Calculated properties

1. atomic O adsorbed on Ru(0001) precovered with 1.9 (Cp) per nm², 1.59 nm² cell: optB88-vdW//rev-vdW-DF2 (remark: the same calculation in rev-vdW-DF2 missed its lab check on clean surfaces) formation energy referenced to gas-phase H₂O and H₂ -0.63 eV
2. CH3CH2C adsorbed on Si-terminated PtSi(011) (axes b < a < c): RPBE//rev-vdW-DF2 (remark: the same calculation in rev-vdW-DF2 missed its lab check; the surface itself rearranges) formation energy referenced to gas-phase CH₄ and H₂ 3.92 eV